Relaxed structures from a DFT study of interstitial In near the interface of amorphous Al2O3 on amorphous InGaZn4O7

They can include metastable forms and reference structures, such as a clean host or a free molecule. Learned potentials proposed many of the starting structures, and made any amorphous part.

A periodic cell (Al52Ga11In12O155Zn44, net moment 1 μB), relaxed in r2SCAN:
274
Lattice="11 0 0 0 11 0 0 0 25.5228" pbc="T T T"
Al 3.638 1.349 0.089
Zn 3.603 4.404 0.094
O 5.557 3.918 0.179
O 8.562 7.738 0.174
Zn 0.57 1.347 0.255
Al 10.686 4.586 0.359
Zn 2.214 6.992 0.434
Zn 5.088 8.633 0.413
Ga 6.652 0.493 0.53
Zn 10.505 7.895 0.483
O 6.994 9.716 0.6
In 7.563 5.785 0.692
O 3.207 8.856 0.807
O 6.011 7.186 1.428
Zn 8.626 2.293 1.458
O 2.995 5.606 1.454
O 3.974 1.875 1.731
O 10.425 1.546 1.848
O 6.883 1.357 2.133
O 7.759 3.969 2.079
O 10.854 4.476 2.144
O 0.881 7.595 2.076
In 7.75 8.431 2.149
In 5.707 3.185 2.32
Zn 4.475 6.506 2.411
O 8.694 6.574 2.547
Zn 1.36 5.678 2.616
Zn 2.371 8.895 2.678
Zn 10.737 10.89 2.831
O 9.555 9.344 2.972
O 1.69 10.682 3.034
Ga 3.065 0.951 3.086
Zn 0.34 2.78 3.184
O 4.881 4.866 3.353
Zn 10.513 7.676 3.54
O 3.811 7.899 3.636
In 8.947 4.812 3.657
O 6.974 9.565 3.685
Zn 6.358 0.589 3.85
O 2.168 2.437 3.81
O 4.439 10.956 3.796
O 5.474 2.471 4.432
O 1.943 5.471 4.473
Zn 5.252 8.981 4.458
Ga 8.682 10.004 4.636
O 10.202 3.362 4.719
In 3.416 3.854 4.713
O 10.311 0.156 4.809
O 0.975 8.386 4.814
Zn 5.751 5.774 4.857
O 9.957 6.333 5.045
Zn 2.636 7.279 5.103
Zn 1.069 10.344 5.249
O 7.574 5.023 5.29
O 7.697 0.434 5.364
Zn 4.395 0.645 5.648
O 6.385 7.408 5.585
In 0.362 4.838 5.793
Zn 9.467 1.611 5.888
Ga 8.158 6.869 5.948
O 8.949 8.66 5.875
O 2.535 0.33 6.123
O 4.677 4.675 6.114
In 6.487 3.263 6.189
O 5.023 9.786 6.23
In 10.819 7.984 6.583
O 1.891 3.63 6.659
O 3.313 7.709 6.851
Zn 6.675 10.781 6.908
Zn 1.579 1.702 6.971
O 5.489 1.462 7.075
O 8.245 2.491 7.143
Zn 5.429 8.147 7.251
Zn 3.006 9.652 7.275
O 0.892 9.564 7.353
O 0.575 6.213 7.482
O 10.771 1.536 7.559
O 8.713 6.844 7.779
Zn 4.691 5.118 7.993
O 6.253 4.02 8.236
Zn 2.366 6.842 8.251
O 6.799 9.56 8.396
Zn 9.738 2.908 8.511
Ga 1.999 3.879 8.518
Zn 0.099 10.861 8.517
Zn 4.274 1.204 8.553
O 5.606 6.748 8.557
Zn 7.017 2.321 8.765
O 2.637 2.178 8.894
Zn 7.304 5.608 8.852
O 3.909 10.31 8.903
Zn 10.222 5.758 8.971
O 3.13 5.166 9.162
In 8.387 8.475 9.194
O 0.416 4.04 9.407
O 8.799 4.466 9.37
O 9.603 10.139 9.631
O 5.723 1.355 9.941
O 2.227 7.766 9.886
Zn 5.708 10.19 10.004
O 1.25 0 10.141
O 8.616 2.017 10.05
O 10.285 7.168 10.369
Zn 5.528 7.26 10.408
O 7.506 7.08 10.476
In 2.873 9.605 10.621
Ga 8.591 0.335 10.729
In 2.2 1.723 10.939
Ga 8.436 3.643 11.1
Ga 0.97 7.269 11.096
Zn 3.434 5.123 11.201
O 4.754 8.833 11.228
O 7.254 10.235 11.218
O 6.611 3.861 11.315
Zn 10.938 10.171 11.288
Ga 5.431 2.437 11.38
Zn 0.413 4.34 11.372
O 3.742 3.197 11.595
O 3.433 0.28 11.817
Zn 8.867 6.877 11.842
O 9.627 4.86 11.864
O 1.658 5.772 12.038
O 4.903 6.127 11.95
O 0.681 2.549 12.087
O 0.994 8.82 12.08
O 9.688 0.256 12.226
Zn 6.404 5.223 12.728
O 8.402 2.519 12.856
Zn 4.731 7.841 12.97
Zn 7.674 9.765 12.998
O 5.616 1.542 13.097
Ga 10.143 1.893 13.105
Al 4.072 0.53 13.409
O 8.98 8.374 13.403
O 7.95 6.055 13.545
Zn 10.889 8.62 13.706
Zn 9.705 5.211 13.813
O 2.987 7.541 13.836
Zn 4.222 3.295 13.931
Al 1.962 6.097 13.987
Ga 7.068 2.337 14.106
Zn 1.508 2.646 14.101
O 6.297 8.404 14.059
O 2.652 4.449 14.218
O 0.205 6.688 14.213
O 3.153 1.687 14.261
O 10.549 3.558 14.269
O 6.11 3.989 14.284
O 4.184 10.008 14.349
O 0.154 1.152 14.4
Al 7.736 7.459 14.64
O 7.152 10.737 14.634
O 1.238 9.642 14.778
Al 2.832 8.916 14.908
Al 5.749 9.782 15.24
Al 0.333 10.938 15.568
O 7.837 1.94 15.792
Al 5.841 4.799 15.946
O 9.649 10.349 15.941
Al 8.105 0.214 16.017
Al 10.671 3.66 16.002
O 4.312 5.72 15.984
O 1.799 6.045 16.002
O 6.825 6.45 15.968
O 4.512 3.281 16.127
Al 2.919 4.443 16.113
O 9.89 5.297 16.089
Al 0.125 6.697 16.061
O 8.999 7.615 16.098
O 1.432 3.264 16.243
O 5.287 0.209 16.565
O 3.2 8.413 16.567
O 6.29 8.941 16.704
O 7.371 4.289 16.907
Al 8.287 5.848 16.863
O 0.393 8.358 16.918
Al 9.726 8.943 17.012
O 0.841 0.551 17.068
Al 4.805 1.839 17.079
O 9.855 2.918 17.316
Al 3.452 6.525 17.356
Al 1.582 2.014 17.513
Al 7.966 2.699 17.5
O 7.704 10.983 17.743
Al 6.363 7.538 17.798
Al 1.938 8.712 17.777
O 3.256 1.566 17.937
O 3.006 4.764 17.925
Al 6.036 10.291 17.975
O 6.16 2.408 18.151
O 4.985 6.593 18.401
O 7.75 6.563 18.442
O 2.377 7.242 18.639
In 10.792 5.986 18.693
O 9.465 9.443 18.68
O 2.229 10.058 18.842
O 1.105 2.958 18.94
O 8.707 1.912 19.092
O 5.978 8.855 19.09
Al 8.876 0.149 19.232
Al 10.193 2.942 19.197
Al 3.323 0.389 19.26
O 5.08 0.177 19.35
O 9.358 4.517 19.421
Al 2.556 4.153 19.487
Al 5.763 3.098 19.7
O 6.455 4.708 20.011
Al 5.192 5.949 20.039
O 3.966 3.113 20.093
Al 8.141 5.602 20.082
Al 9.999 8.603 20.107
O 10.641 0.215 20.225
O 1.155 5.264 20.172
O 0.732 8.428 20.22
Al 2.164 7.038 20.398
O 9.318 7.041 20.39
Al 1.176 10.179 20.398
O 3.57 5.603 20.615
Al 5.078 8.662 20.595
O 7.74 10.802 20.582
O 2.427 0.449 20.802
Al 6.102 0.37 20.897
O 10.633 2.84 21.005
O 3.349 8.361 21.013
O 5.929 2.1 21.143
O 5.87 7.152 21.168
Al 0.586 4.211 21.488
O 9.484 9.188 21.679
O 5.311 9.994 21.685
Al 10.811 1.255 21.776
Al 4.274 2.652 21.854
O 8.377 5.586 21.997
O 2.249 3.735 22.055
O 1.884 6.663 22.161
Al 9.024 7.305 22.174
Al 8.366 10.474 22.268
O 0.835 10.23 22.358
Al 3.308 5.332 22.536
Al 2.371 0.346 22.613
O 9.25 1.078 22.568
O 3.997 1.149 22.752
O 4.746 4.103 22.803
Al 3.02 8.068 22.811
O 10.787 4.803 22.949
O 6.83 0.347 23.006
O 1.126 1.638 23.025
O 7.631 7.961 22.998
Al 6.001 7.207 23.09
O 4.246 6.817 23.165
O 10.458 7.499 23.236
Al 8.945 4.611 23.332
O 7.57 3.382 23.378
Al 10.591 9.321 23.415
Al 5.079 10.575 23.412
O 3.226 9.861 23.482
Al 7.922 1.667 23.574
Al 0.834 6.359 23.663
Al 1.705 3.26 23.837
O 8.942 9.938 23.934
Al 6.061 4.218 24.009
O 2.293 5.083 24.091
O 5.742 8.863 24.105
O 6.581 5.875 24.189
O 1.959 7.867 24.253
Al 7.69 8.87 24.587
O 3.107 2.748 24.774
O 5.051 0.406 25.1
O 0.451 3.178 25.15
O 9.083 4.728 25.117
O 0.298 9.529 25.098
Al 2.117 9.579 25.053
O 8.014 1.483 25.295
O 0.338 6.151 25.415
O 2.187 0.334 25.518

A periodic cell (Al52Ga11In12O155Zn44, charge +2, net moment 1 μB), relaxed in r2SCAN:
274
Lattice="11 0 0 0 11 0 0 0 25.5228" pbc="T T T"
Al 3.696 1.334 0.11
O 5.662 3.979 0.203
Zn 3.692 4.389 0.158
O 8.639 7.749 0.161
Zn 0.622 1.346 0.253
Al 10.727 4.608 0.357
Zn 2.273 6.975 0.408
Zn 5.149 8.629 0.372
Ga 6.699 0.488 0.515
Zn 10.566 7.912 0.502
O 7.065 9.718 0.564
In 7.615 5.779 0.694
O 3.266 8.841 0.779
Zn 8.673 2.28 1.436
O 6.054 7.186 1.386
O 3.037 5.61 1.465
O 4.038 1.876 1.743
O 10.464 1.54 1.83
O 6.935 1.339 2.124
O 7.822 3.946 2.078
O 10.882 4.496 2.143
O 0.923 7.609 2.06
In 7.788 8.431 2.127
In 5.779 3.175 2.332
Zn 4.532 6.515 2.395
O 8.7 6.563 2.529
Zn 1.393 5.691 2.605
Zn 2.422 8.901 2.654
Zn 10.762 10.886 2.818
O 9.587 9.333 2.962
O 1.722 10.681 3.019
Ga 3.098 0.952 3.083
Zn 0.36 2.788 3.168
O 4.93 4.862 3.329
Zn 10.553 7.677 3.529
O 3.845 7.894 3.618
In 8.975 4.812 3.652
O 7.001 9.55 3.668
Zn 6.384 0.566 3.832
O 2.189 2.436 3.797
O 4.466 10.947 3.79
O 5.49 2.457 4.433
Zn 5.277 8.98 4.449
O 1.968 5.469 4.463
Ga 8.704 9.99 4.624
O 10.222 3.357 4.712
In 3.445 3.86 4.664
O 10.326 0.151 4.792
Zn 5.771 5.782 4.839
O 1.005 8.389 4.801
O 9.976 6.339 5.022
Zn 2.665 7.277 5.078
Zn 1.101 10.349 5.207
O 7.59 5.024 5.283
O 7.706 0.411 5.359
Zn 4.417 0.649 5.639
O 6.392 7.412 5.578
In 0.38 4.847 5.77
Zn 9.45 1.602 5.857
Ga 8.167 6.869 5.928
O 8.963 8.653 5.877
O 2.548 0.347 6.103
O 4.681 4.678 6.084
In 6.482 3.273 6.175
O 5.015 9.782 6.223
In 10.844 8.005 6.558
O 1.872 3.63 6.671
O 3.313 7.704 6.835
Zn 1.541 1.712 6.884
Zn 6.675 10.755 6.894
O 5.486 1.452 7.106
O 8.213 2.461 7.129
Zn 5.411 8.128 7.232
Zn 3.005 9.651 7.246
O 0.908 9.578 7.344
O 10.755 1.536 7.533
O 0.553 6.218 7.467
O 8.662 6.813 7.769
Zn 4.647 5.102 7.96
O 6.204 3.996 8.239
Zn 2.35 6.843 8.222
O 6.769 9.535 8.389
Zn 4.205 1.208 8.541
Zn 9.692 2.885 8.461
Ga 1.941 3.849 8.529
Zn 0.094 10.872 8.488
O 5.553 6.735 8.557
Zn 6.921 2.25 8.705
Zn 7.244 5.607 8.787
Zn 10.182 5.753 8.907
O 3.861 10.312 8.899
O 2.594 2.177 8.966
O 3.082 5.158 9.126
In 8.332 8.415 9.192
O 8.752 4.454 9.28
O 0.361 4.035 9.425
O 9.558 10.104 9.572
O 2.163 7.798 9.842
O 5.663 1.321 9.953
O 8.561 1.986 10.047
Zn 5.642 10.162 9.967
O 1.165 0.015 10.17
O 10.209 7.133 10.349
Zn 5.48 7.263 10.406
O 7.45 7.027 10.496
Ga 8.5 0.27 10.632
In 2.816 9.624 10.606
Ga 8.343 3.663 10.942
In 2.109 1.728 10.998
Ga 0.902 7.274 11.018
Zn 3.414 5.096 11.097
O 4.683 8.828 11.229
Zn 10.839 10.06 11.191
O 7.19 10.174 11.181
Ga 5.346 2.381 11.393
O 6.559 3.785 11.36
Zn 0.298 4.341 11.373
O 3.68 3.199 11.643
O 9.493 4.817 11.838
O 3.334 0.264 11.863
O 4.794 6.139 11.944
Zn 8.816 6.809 11.87
O 1.613 5.767 11.952
O 0.913 8.782 12.076
O 9.561 0.131 12.186
O 0.542 2.555 12.162
Zn 6.256 5.199 12.7
Ga 10.057 1.689 13.009
O 8.443 2.622 13.046
Zn 4.657 7.878 12.972
Zn 7.619 9.733 12.971
O 5.5 1.521 13.137
O 8.895 8.297 13.381
Al 3.921 0.525 13.475
O 7.811 5.975 13.592
Zn 9.098 4.569 13.739
Al 1.952 6.107 13.746
Zn 10.805 8.562 13.683
Zn 4.106 3.301 13.901
O 2.975 7.542 13.927
Ga 6.956 2.281 14.13
O 6.234 8.423 14.071
O 2.962 1.725 14.226
Zn 1.328 2.771 14.167
O 6.051 3.983 14.277
O 2.582 4.528 14.269
O 0.351 6.754 14.271
O 10.953 1.252 14.498
O 4.07 10.018 14.467
O 10.615 3.967 14.57
Al 7.656 7.431 14.627
O 7.113 10.787 14.586
O 1.099 9.559 14.884
Al 2.735 8.879 15.056
Al 5.715 9.832 15.237
Al 0.233 10.937 15.557
O 7.777 1.965 15.787
Al 5.814 4.823 15.931
O 9.569 10.286 15.915
Al 8.066 0.246 15.99
O 4.278 5.735 16.037
Al 0.247 6.702 15.995
O 8.943 7.537 16.032
O 4.479 3.28 16.066
O 6.74 6.509 16.063
Al 2.922 4.426 16.155
O 1.468 3.208 16.307
Al 10.763 3.819 16.261
O 1.756 5.933 16.39
O 5.276 0.258 16.565
O 2.952 8.345 16.75
O 6.354 9.031 16.697
O 7.472 4.339 16.825
O 10.178 5.5 16.866
Al 8.274 5.934 16.922
Al 9.595 8.888 16.987
O 0.824 0.408 17.08
Al 4.803 1.89 17.068
O 0.183 8.06 17.238
O 9.853 2.846 17.343
Al 3.344 6.498 17.396
Al 1.574 1.879 17.479
Al 7.95 2.709 17.481
O 7.676 0.181 17.731
Al 6.299 7.59 17.77
O 3.266 1.613 17.942
O 3.132 4.668 17.998
Al 6.054 10.382 17.986
O 6.139 2.532 18.105
Al 1.764 8.706 18.112
O 7.743 6.642 18.488
O 4.907 6.685 18.469
O 9.263 9.517 18.593
In 0.047 6.087 18.837
O 2.152 7.057 18.776
O 1.092 2.826 18.911
O 2.432 10.136 18.882
O 5.968 8.925 19.055
Al 8.819 0.278 19.214
O 8.611 2.065 19.18
Al 10.2 2.937 19.231
Al 3.429 0.505 19.322
O 5.177 0.307 19.373
Al 2.56 3.861 19.392
O 9.578 4.637 19.36
Al 5.823 3.096 19.723
O 0.666 8.764 19.775
O 6.574 4.707 19.974
Al 8.261 5.624 20.03
Al 5.337 5.965 20.045
Al 9.959 8.775 19.979
O 10.591 0.341 20.141
O 3.994 3.014 20.12
O 1.333 5.096 20.163
O 9.624 7.066 20.215
Al 1.167 10.383 20.285
Al 2.517 6.749 20.479
Al 5.131 8.677 20.577
O 7.754 10.839 20.576
O 2.407 0.607 20.799
O 3.804 5.54 20.758
Al 6.143 0.422 20.964
O 10.684 2.868 21.031
O 3.418 8.273 20.98
O 5.989 2.157 21.199
O 5.988 7.2 21.151
Al 0.699 4.171 21.556
O 9.47 9.188 21.583
O 5.301 10.019 21.661
Al 10.841 1.272 21.804
Al 4.303 2.662 21.904
O 8.52 5.674 21.882
O 2.354 3.694 22.134
O 1.944 6.618 22.144
Al 9.145 7.383 22.095
Al 8.401 10.491 22.247
O 0.797 10.318 22.257
O 9.271 1.092 22.545
Al 2.389 0.38 22.607
Al 3.439 5.297 22.64
O 4.033 1.138 22.758
Al 3.084 8.059 22.801
O 4.826 4.08 22.87
O 10.849 4.85 22.943
O 6.857 0.363 22.97
O 7.736 7.965 22.98
O 1.148 1.654 23.08
Al 6.095 7.229 23.068
O 4.33 6.83 23.184
O 10.563 7.558 23.16
O 7.653 3.43 23.325
Al 8.984 4.697 23.302
Al 10.666 9.361 23.418
O 3.226 9.86 23.436
Al 5.107 10.573 23.404
Al 7.95 1.706 23.536
Al 0.886 6.371 23.658
Al 1.785 3.26 23.906
O 9.015 9.954 23.89
Al 6.16 4.23 24.026
O 2.366 5.095 24.133
O 6.713 5.88 24.124
O 5.809 8.876 24.06
O 2.01 7.862 24.224
Al 7.778 8.874 24.569
O 3.2 2.752 24.808
Al 2.179 9.578 25.047
O 5.09 0.38 25.096
O 9.135 4.755 25.093
O 0.367 9.549 25.075
O 0.52 3.2 25.186
O 8.016 1.518 25.258
O 0.378 6.174 25.397
O 2.244 0.332 25.519

A periodic cell (Al52Ga11In12O155Zn44, charge +3), relaxed in r2SCAN:
274
Lattice="11 0 0 0 11 0 0 0 25.5228" pbc="T T T"
Al 3.67 1.356 0.086
Zn 3.623 4.404 0.104
O 5.598 3.972 0.187
O 8.591 7.733 0.174
Zn 0.597 1.355 0.253
Al 10.706 4.59 0.349
Zn 2.243 6.997 0.439
Zn 5.123 8.647 0.405
Ga 6.687 0.498 0.521
Zn 10.531 7.896 0.498
O 7.028 9.723 0.59
In 7.587 5.786 0.692
O 3.244 8.861 0.816
Zn 8.65 2.307 1.441
O 6.038 7.18 1.413
O 3.009 5.604 1.46
O 3.989 1.898 1.729
O 10.445 1.558 1.845
O 6.906 1.364 2.128
O 7.788 3.974 2.088
O 10.863 4.478 2.142
O 0.902 7.599 2.082
In 7.766 8.434 2.135
In 5.737 3.189 2.308
Zn 4.495 6.515 2.39
Zn 1.367 5.684 2.602
O 8.729 6.591 2.567
Zn 2.388 8.903 2.673
Zn 10.737 10.89 2.811
O 9.561 9.35 2.961
O 1.693 10.69 3.033
Ga 3.072 0.958 3.07
Zn 0.351 2.788 3.179
O 4.907 4.872 3.334
Zn 10.51 7.674 3.525
O 3.818 7.888 3.631
In 8.964 4.82 3.66
O 6.971 9.554 3.671
Zn 6.352 0.576 3.827
O 2.177 2.439 3.814
O 4.437 10.96 3.789
O 5.461 2.476 4.421
Zn 5.257 8.971 4.445
O 1.954 5.46 4.462
Ga 8.678 9.996 4.617
O 10.217 3.372 4.723
In 3.442 3.859 4.659
O 10.302 0.157 4.795
Zn 5.753 5.777 4.845
O 0.973 8.379 4.808
O 9.972 6.319 5.059
Zn 2.638 7.276 5.088
Zn 1.065 10.34 5.214
O 7.576 5.023 5.288
O 7.678 0.416 5.351
Zn 4.377 0.623 5.643
O 6.377 7.403 5.585
In 0.38 4.846 5.778
O 8.948 8.643 5.846
Zn 9.438 1.59 5.866
Ga 8.15 6.868 5.938
O 2.513 0.328 6.121
O 4.66 4.672 6.094
In 6.462 3.263 6.17
O 4.989 9.767 6.216
In 10.81 7.975 6.565
O 1.844 3.633 6.69
Zn 1.554 1.708 6.937
O 3.287 7.687 6.85
Zn 6.647 10.752 6.878
O 5.458 1.448 7.083
O 8.203 2.457 7.119
Zn 5.389 8.126 7.235
Zn 2.971 9.632 7.258
O 0.875 9.544 7.35
O 10.746 1.534 7.535
O 0.552 6.201 7.481
O 8.696 6.848 7.773
Zn 4.655 5.098 7.977
O 6.217 3.995 8.228
Zn 2.341 6.837 8.257
O 6.753 9.54 8.374
Zn 4.208 1.185 8.544
Zn 9.698 2.877 8.463
Ga 1.952 3.858 8.548
O 5.58 6.731 8.548
Zn 0.089 10.864 8.481
Zn 6.93 2.248 8.699
Zn 7.269 5.603 8.781
O 2.583 2.158 8.921
O 3.851 10.292 8.894
Zn 10.218 5.762 8.971
O 3.099 5.153 9.147
In 8.3 8.43 9.203
O 8.779 4.452 9.257
O 0.384 4.035 9.459
O 9.554 10.094 9.556
O 5.68 1.308 9.932
O 2.172 7.757 9.892
O 8.571 1.978 10.037
Zn 5.636 10.152 9.97
O 1.172 0.002 10.148
O 10.262 7.124 10.415
Zn 5.5 7.232 10.406
O 7.481 7.006 10.487
Ga 8.513 0.265 10.633
In 2.82 9.598 10.614
Ga 8.367 3.657 10.925
In 2.122 1.71 10.973
Ga 0.949 7.248 11.127
Zn 3.401 5.092 11.165
O 4.704 8.806 11.216
Zn 10.846 10.026 11.157
O 7.211 10.148 11.159
O 6.586 3.772 11.344
Ga 5.362 2.381 11.369
Zn 0.341 4.34 11.425
O 3.686 3.17 11.579
O 3.371 0.257 11.817
O 9.514 4.785 11.826
O 4.841 6.112 11.939
Zn 8.849 6.802 11.88
O 1.637 5.74 12.041
O 0.956 8.822 12.093
O 9.588 0.116 12.167
O 0.571 2.531 12.151
Zn 6.291 5.166 12.711
Ga 10.093 1.665 12.997
Zn 4.686 7.843 12.963
Zn 7.609 9.717 12.963
O 5.535 1.511 13.106
O 8.481 2.598 13.064
Al 3.962 0.514 13.427
O 8.909 8.316 13.386
O 7.852 5.969 13.569
Zn 9.13 4.545 13.732
Zn 10.818 8.626 13.69
Zn 4.174 3.244 13.937
Al 1.96 6.081 13.931
O 2.984 7.541 13.881
Ga 7.002 2.219 14.14
O 6.263 8.414 14.059
O 2.999 1.69 14.203
Zn 1.376 2.755 14.16
O 2.657 4.456 14.243
O 0.303 6.803 14.225
O 6.105 3.934 14.284
O 4.117 10.017 14.41
O 10.979 1.273 14.501
O 10.683 4.024 14.562
Al 7.694 7.424 14.615
O 7.131 10.792 14.587
O 1.137 9.601 14.917
Al 2.775 8.903 14.969
Al 5.733 9.815 15.231
Al 0.27 10.988 15.595
O 7.814 1.931 15.818
Al 5.869 4.795 15.921
O 9.61 10.294 15.932
Al 8.082 0.212 16.013
O 4.333 5.693 16.007
O 6.794 6.485 16.02
Al 0.226 6.737 15.952
O 9.001 7.54 16.044
O 4.515 3.242 16.097
Al 2.972 4.395 16.133
O 1.824 6.001 16.108
O 1.511 3.223 16.312
Al 10.827 3.848 16.251
O 5.298 0.223 16.569
O 3.081 8.367 16.642
O 6.362 8.995 16.685
O 7.497 4.327 16.83
O 10.239 5.527 16.884
Al 8.297 5.925 16.916
Al 9.633 8.904 17.009
O 0.814 0.511 17.116
Al 4.824 1.848 17.101
O 0.235 8.086 17.229
O 9.882 2.924 17.335
Al 3.398 6.485 17.344
Al 7.999 2.711 17.478
Al 1.603 1.957 17.558
O 7.706 0.065 17.752
Al 6.318 7.569 17.767
Al 1.874 8.681 17.908
O 3.281 1.552 17.964
O 3.063 4.718 17.959
Al 6.063 10.332 17.985
O 6.186 2.485 18.12
O 4.927 6.656 18.416
O 7.753 6.641 18.462
O 9.409 9.496 18.647
O 2.202 7.098 18.656
In 10.892 6.181 18.862
O 2.313 10.048 18.875
O 1.124 2.949 18.96
O 8.702 1.995 19.129
O 5.969 8.884 19.061
Al 8.861 0.221 19.223
Al 10.211 2.997 19.202
Al 3.39 0.395 19.295
O 5.148 0.235 19.366
O 9.486 4.658 19.371
Al 2.597 4.092 19.509
Al 5.819 3.107 19.704
O 6.507 4.733 19.971
Al 5.223 5.959 20.025
O 4.021 3.097 20.12
Al 8.174 5.649 20.056
O 0.737 8.482 20.113
Al 10.019 8.79 20.102
O 10.657 0.189 20.236
O 1.175 5.265 20.167
O 9.488 7.113 20.265
Al 2.285 6.975 20.445
Al 1.237 10.199 20.424
O 3.607 5.594 20.625
Al 5.118 8.671 20.588
O 7.781 10.816 20.591
O 2.465 0.473 20.814
Al 6.152 0.388 20.938
O 10.622 2.873 21.003
O 3.384 8.349 20.994
O 5.917 7.161 21.144
O 6.009 2.128 21.156
Al 0.583 4.23 21.513
O 9.495 9.198 21.692
O 5.339 9.996 21.682
Al 10.826 1.286 21.771
Al 4.363 2.641 21.869
O 8.456 5.667 21.911
O 2.244 3.77 22.044
Al 9.1 7.372 22.138
O 1.914 6.672 22.168
Al 8.395 10.494 22.293
O 0.889 10.203 22.357
Al 2.409 0.357 22.625
O 9.28 1.092 22.572
Al 3.343 5.325 22.562
O 4.047 1.146 22.75
O 4.773 4.107 22.811
Al 3.06 8.077 22.825
O 6.858 0.367 22.995
O 1.153 1.643 23.008
O 10.783 4.851 22.951
O 7.681 7.98 22.975
Al 6.051 7.22 23.071
O 4.291 6.82 23.153
O 10.506 7.528 23.229
O 7.599 3.425 23.339
Al 8.931 4.694 23.322
Al 5.112 10.571 23.418
Al 10.642 9.34 23.453
O 3.268 9.863 23.484
Al 7.947 1.71 23.556
Al 0.86 6.371 23.675
Al 1.739 3.261 23.837
O 8.985 9.952 23.949
Al 6.094 4.237 24.009
O 2.319 5.088 24.097
O 6.671 5.878 24.136
O 5.785 8.862 24.097
O 1.997 7.873 24.261
Al 7.732 8.87 24.583
O 3.153 2.754 24.758
O 5.079 0.404 25.104
O 0.482 3.184 25.144
O 9.1 4.743 25.114
O 0.339 9.536 25.126
Al 2.157 9.584 25.065
O 8.017 1.523 25.279
O 0.363 6.159 25.42
O 2.216 0.347 25.509
